{"formula": "Si₀.₅Ge₀.₅(100) with every dimer's Si capped by OH and its Ge by H, the OH groups on alternate sides of the row", "case": "gain peak (mostly the symmetric C-H stretch of CH3 bonded to Si; the higher in wavenumber of 2 such) in the infrared difference spectrum (after less before, reacting groups only, field normal to the surface, 20 cm-1 line width) of the step O-H* + SiMe3(NMe2) → O-SiMe3* + HNMe2, 1.2 nm² cell", "xc": "r²SCAN+rVV10", "remark": "not checked against measurements; one random arrangement of the alloy; the product may have lower forms", "IR intensity gain per cell, expressed as a single line of equal peak height [km/mol]": 2.1}
{"formula": "zinc-blende GaAs", "sg": "F-43m", "case": "C on As's site next to Si on Ga's site, in its lowest form at each charge", "xc": "DD-r²SCAN", "minimum principal component of the elastic dipole tensor for q = 0 (positive = expansive) [eV]": -16.0, "middle principal value of the elastic dipole tensor P_ij at q = 0 (positive = expands the crystal) [eV]": -14.5, "maximum eigenvalue of the elastic dipole tensor P_ij for q = 0 (positive = expansive) [eV]": -14.5}
{"formula": "H2 adsorbed on Ni-terminated δ-Ni2Si(100) (axes b < a < c) precovered with 13.4 Si per nm²", "case": "1.05 nm² cell", "xc": "optB88-vdW//rev-vdW-DF2", "remark": "the same calculation in rev-vdW-DF2 missed its lab check on clean surfaces", "energy of adsorption (negative = exothermic) [eV]": -0.10}
{"formula": "amorphous ternary oxide containing indium and zinc in a mole ratio of 1 to 1", "case": "O atom (bonded to 1 In and 3 Zn; 3.87 Å from the defect) at an O vacancy (charge +2; the missing O was bonded to 2 In and 2 Zn; nearest metals In at 2.2 Å, Zn at 2.3 Å, Zn at 2.5 Å, In at 2.7 Å and Zn at 2.9 Å)", "xc": "r2SCAN", "remark": "such values missed their lab check; a learned potential made the glass; includes a lasting rearrangement of the glass", "¹⁷O quadrupolar coupling constant C_Q [MHz]": -2.50, "η (EFG)": 0.56}
{"formula": "cubic ScAl₃", "sg": "Pm-3m", "case": "L12 structure, in shear on (001) along [110], other stresses relaxed", "xc": "r2SCAN", "frequency of the softest non-translational phonon mode in a small supercell under 14% shear strain (negative values denote imaginary modes) [THz]": 3.09, "frequency of the softest non-translational phonon mode in a small supercell under 21% shear strain (negative values denote imaginary modes) [THz]": 0.41}
{"formula": "Si(100)-(2×1), with one Cl on each dimer atom", "case": "C atom (in C13H17HfO; bonded to 3 C and Hf; one of 2 alike) of reacted Hf(MeCp)2Me(OMe) (split into C13H17ClHfO (with Cl from the slab, with no bond to the surface) and CH3 (on Si)), coverage 0.42 per nm²", "xc": "r²SCAN on r²SCAN+rVV10 geometries", "remark": "other products may be lower", "Bader charge on C in the ground state [e]": -0.07, "Bader charge on C in the core-hole state, including the charge of the hole [e]": -1.26, "core-hole-induced increase in the adsorbate's Bader electron count (overestimates CT)": 0.09, "peak-to-peak variation of the initial-state carbon 1s shift among like atoms [eV]": 0.20}
{"formula": "amorphous Ga-Zn oxide (Ga:Zn = 1:2)", "case": "O atom (neighbours Ga at 1.96 Å (which has 4 O), Zn at 2.02 Å (4 O), Ga at 2.07 Å (4 O), Zn at 2.10 Å (4 O); 2.48 Å from the defect) at an O vacancy (charge +2; the missing O was bonded to 1 Ga and 3 Zn; nearest metals Ga at 2.1 Å, Zn at 2.3 Å, Zn at 2.4 Å, Zn at 2.5 Å and Zn at 3.2 Å), 1 eV broadening, energy scale calibrated to ZnO's measured peak", "xc": "r²SCAN with a full core hole", "remark": "not checked against measurements; a learned potential made the glass", "oxygen K-edge photoabsorption cross section at peak 1 of 3 [Mb]": 1.17, "O K-edge absorption cross section at the 2nd of 3 peaks [Mb]": 1.03, "O K-edge NEXAFS cross section at the 3rd of 3 maxima [Mb]": 0.46}
{"formula": "beta-Ga₂O₃ (010) (clean surface)", "case": "surface Ga atom (bonded to 3 O, and to N of the adsorbate; 0.2 Å below the adsorbate-free surface's top heavy atom) beside reacted trisilylamine (split into H8NSi3 (on Ga and O) and H (on Ga)), coverage 0.73 per nm²", "xc": "HSE06 ΔSCF on r²SCAN+rVV10 geometries", "remark": "its lab check passed, but had no case like this; the surface is metastable, as it has a lower form; its calibration, in a metal, may not carry over; other products may be lower", "Ga 2p3/2 core-level binding energy (CLBE, from the surface's pre-adsorption vacuum level, aligned to one measured peak) [eV]": 1123.25}
{"formula": "Mo", "sg": "Im-3m", "case": "ordered Os-for-Mo substitution (1 per 16 Mo sites), neutral Mo15Os cell of symmetry Pm-3m", "xc": "r2SCAN", "average cell edge a reduced to the host unit cell [angstrom]": 3.144}
{"formula": "the reactant complex of the gas-phase abstraction Sc(Me-amd)Cp2 + CH3 → Sc(CH3NC(CH3)NCH2)Cp2 + CH4", "case": "doublet; Me-amd: N,N'-dimethylacetamidinate", "xc": "ωB97M-V//ωB97X-D3(BJ)", "remark": "not checked against measurements", "enthalpy change from the free reactants at 298 K [kJ mol⁻¹]": -6.6}
{"formula": "bare Ge(100) slab with p(2×2) dimer buckling", "case": "surface Ge atom (bonded to 3 Ge, and to O of the adsorbate; 0.7 Å below the adsorbate-free surface's top heavy atom) beside intact adsorbed H2O, coverage 0.78 per nm²", "xc": "PBEsol ΔSCF on r²SCAN+rVV10 geometries", "remark": "a 3p hole stands in for the 3d one", "Ge 3d5/2 core-level binding energy (CLBE, from the surface's pre-adsorption vacuum level, aligned to one measured peak) [eV]": 34.25, "E_B(Ge 3d5/2) − E_B(substrate Ge 3d5/2) [eV]": 0.43}
{"formula": "In-Ga-Zn oxide (amorphous, 4:1:1 metal atomic ratio)", "case": "O atom (bonded to 3 In; 3.61 Å from the defect) at an O vacancy (charge 0; the missing O was bonded to 3 In; nearest metals In at 1.5 Å, In at 2.3 Å, In at 2.8 Å, In at 3.8 Å and In at 3.9 Å)", "xc": "r2SCAN", "remark": "such values missed their lab check; a learned potential made the glass; includes a lasting rearrangement of the glass", "¹⁷O quadrupolar coupling constant C_Q [MHz]": 5.20, "η (EFG)": 0.88}
{"formula": "C on Ga's site with added H near the interface of Si3N4 on the polar faces of GaN", "case": "5.7 Å into the GaN from interface 1, the Ga face, (0001), of GaN against Si3N4", "xc": "HSE06", "remark": "one site in one model; not checked against measurements", "H trapping energy relative to the H interstitial 4.9 Å into GaN (positive = bound), E_F = E_C of GaN [eV]": 2.98}
{"formula": "substitutional chlorine impurity (Cl_O) in an amorphous oxide of In and Ga in the atomic ratio 2:1", "xc": "HSE06", "remark": "a learned potential made the glass; not checked against measurements; a lower hop is often missed; one hop doesn't show how mobile it is", "site-to-site standard deviation of the lowest single-hop migration barrier of Cl in charge state +1 [eV]": 0.60}
{"formula": "unsupported (111) nanosheet comprising 6 cationic layers of m-ZrO₂ (P21/c)", "case": "bare, doped with 2 Gd for Zr and 1 O vacancy per 49 Å² cell, dopants in the middle layers", "xc": "one-shot HSE06 on r²SCAN+rVV10 orbitals and geometries", "remark": "not checked against measurements", "ΔE_sol (host + bixbyite Gd₂O₃ → doped host + monoclinic ZrO₂) [eV per Gd]": 0.624}
{"formula": "reaction of HF with Si(OH)₂F–OSi(OH)₃ (model compound for SiO₂) that cleaves the Si–O linkage in aqueous solution", "case": "4 further explicit waters, etchant at 1 mol/L, associative path", "xc": "r²SCAN-D4/SMD//B3LYP-D4", "remark": "this method missed its lab check", "relative free energy of the product complex (PC) at 25 °C, with the sum of the isolated reactants set to zero [kJ mol⁻¹]": 1.5}
{"formula": "Al₃O₃N in non-crystalline form", "case": "one N2 molecule, at one cell's lowest site, centred 1.58 Å from the nearest atom of the undisturbed glass, closest contact N to Al 2.13 Å", "xc": "r²SCAN+rVV10", "remark": "not checked against measurements; a learned potential made the glass; bonds of the glass change; for the intact gas, which may also react with the glass", "solution energy (relative to the free gas, negative if bound) [eV]": 1.62, "vibrational zero-point contribution to the solution energy E_sol [eV]": 0.08}
{"formula": "hexagonal La2O3", "sg": "P-3m1", "case": "Ti on La's site, net spin 0 μB at charge +1 and 1 μB at charge 0", "xc": "DD-r²SCAN", "remark": "the carrier changes its orbital on the way; the host also self-traps holes; such barriers missed their lab check, and real ones can be far lower", "classical hole capture barrier at charge 0 from the configuration coordinate diagram [eV]": 1.70, "activation barrier for capture of a hole at charge 0, Marcus model [eV]": 1.41}
{"formula": "substitutional Al on an In site with added H near the amorphous HfO₂/amorphous In₂O₃ interface", "case": "3.0 Å into the amorphous In2O3 from interface 1", "xc": "HISS", "remark": "one site in one model; its depth differs with its charge; not checked against measurements", "energy gain on capture of a free H atom (positive if bound), Fermi level at the a-In₂O₃ valence band maximum [eV]": 6.22, "E_b(H) at E_F = midgap of a-In₂O₃ (vs. free H atom, E_b > 0 means bound) [eV]": 4.74}
{"formula": "a-InGaZnO₄ (cooling rate 3 K/ps)", "case": "In atom (bonded to 6 O; 3.86 Å from the defect) at an O vacancy (charge 0; the missing O was bonded to 1 In, 1 Ga and 1 Zn; nearest metals Zn at 1.5 Å, In at 1.6 Å, Ga at 2.6 Å, Ga at 3.3 Å and In at 3.7 Å)", "xc": "r2SCAN", "remark": "such values missed their lab check, which had only other elements; a learned potential made the glass", "C_Q(¹¹⁵In) [MHz]": 103, "η (EFG)": 0.77}
{"formula": "reaction Pt(CH3)3Cp(g) → Pt(s) + 9/2 C(s) + 7/2 CH4(g)", "xc": "r²SCAN+rVV10//rev-vdW-DF2", "remark": "this method missed its lab check, putting depositions too far uphill", "E_elec(products) − E_elec(reactants) [eV]": -5.05, "thermodynamic driving force as ΔG of reaction at 200 °C, each gas at 1 bar [eV]": -6.37, "thermodynamic driving force as ΔG of reaction at 300 °C, each gas at 1 bar [eV]": -6.62, "thermodynamic driving force as ΔG of reaction at 400 °C, each gas at 1 bar [eV]": -6.85}
{"formula": "bilayer of H-MoSeTe (Se-Mo-Te from the bottom) on H-MoSeTe (Te-Mo-Se from the bottom) in AbA BcB stacking", "case": "sites lettered from the bottom, anions in capitals", "xc": "LDA", "remark": "not checked against measurements", "interlayer separation measured between the facing planes of atoms [angstrom]": 2.937, "potential step (top vacuum minus bottom vacuum) [mV]": -96.4, "interlayer shear mode frequency in the rigid-layer approximation [1/cm]": 19.6, "interlayer breathing mode of rigid layers [1/cm]": 30.3, "splitting between the two highest valence bands at K [meV]": 99, "interlayer electrostatic potential difference (top minus bottom, averaged over each layer's atoms) [mV]": -93.4}
{"formula": "Cu(P(CH3)3)Cp adsorbed on Al-terminated θ-CuAl2(001) precovered with 6.0 C2H5 per nm²", "case": "1.83 nm² cell", "xc": "optB88-vdW//rev-vdW-DF2", "remark": "the search may have missed a lower arrangement of the layer; a rough estimate, and no saddle; the path's top lies elsewhere", "molecular penetration barrier of the covering layer, gas-phase reference [eV]": 1.72}
{"formula": "amorphous In-Zn oxide (In:Zn = 1:2)", "case": "O atom (bonded to 1 In and 2 Zn; 2.59 Å from the defect) at interstitial H (charge -1; as H on metal; nearest metals In at 1.9 Å, Zn at 2.0 Å, In at 2.2 Å, In at 3.2 Å and In at 3.2 Å)", "xc": "LAK on r²SCAN geometries", "remark": "such values missed their lab check; a learned potential made the glass; usually not the lowest form at this charge", "¹⁷O quadrupolar coupling constant C_Q [MHz]": 3.19}